Computed values

compound, method, remark, "Ead, free-atom reference (negative for exothermic adsorption) [eV]"
a single Co adatom on Cu(100) with Mn in a quarter of its top layer, RPBE, the same calculation in r2SCAN+rVV10 missed its lab check on metal adatoms; the added element's arrangement is assumed, -2.839
single Cu adatom on W(110) with Zn in a quarter of its top layer, r2SCAN+rVV10, this method missed its lab check on metal adatoms; the added element's arrangement is assumed, -3.861
single Ir self-adatom on Ir(111) under 3% biaxial compression, PBEsol, the same calculation in r2SCAN+rVV10 missed its lab check on metal adatoms, -5.884
a single Mo adatom on Ta(110) with Pd in a quarter of its top layer, r2SCAN+rVV10, this method missed its lab check on metal adatoms; the added element's arrangement is assumed, -4.552